First-principles data

Task: estimate the DFT (r2SCAN) result for Al2TiO5 (Cmc21).
Answer: effective mass of electrons along the crystallographic a axis 1.4 m0 and electron effective mass along b 10 m0

Q: What does DFT (r2SCAN) give for Cu2MgO4 (I4_1/amd)?
A: The ab-plane effective electron mass is 1.0 m0 and the conduction-band effective mass along c is 43 m0.